DFT results

CH2CNC adsorbed on Ru(0001) precovered with 9.8 O per nm², 1.02 nm² cell by rev-vdW-DF2 => adsorbate net charge from Bader charge analysis -0.61 e, adsorbate-induced work function change -0.40 eV, wavenumber of the stiffest harmonic adsorbate mode 3096 cm⁻¹
BC adsorbed on Mo(110) by rev-vdW-DF2 => adsorbate net charge from Bader charge analysis -1.32 e, work function shift on adsorption at 1 adsorbate per 1.12 nm² 0.16 eV, wavenumber of the stiffest harmonic adsorbate mode 1186 cm⁻¹
HI on α-quartz SiO2(0001) with 9.7 geminal silanols per nm², coverage 0.70 per nm², intact by r²SCAN+rVV10 => Q_Bader(adsorbate), net 0.02 e, vacuum energy level shift on adsorption 0.03 eV
CHC on the (111) surface of rhodium precovered with 6.0 oxygen atoms per nm², 1.01 nm² cell by rev-vdW-DF2 => adsorbate net charge from Bader charge analysis -0.39 e, adsorbate-induced work function change -0.33 eV, wavenumber of the stiffest harmonic adsorbate mode 3081 cm⁻¹